Simulation summary

According to DFT (PBE), an atomically thin sheet of Mo2Se2TeS has a theoretical VBM–CBM gap of 0.0 eV.